DFT results

## Zr2Pt2AlSb (I-42d)
r2SCAN results
remark: doubtful
hole mass (harmonic mean over directions): 1.084 m_e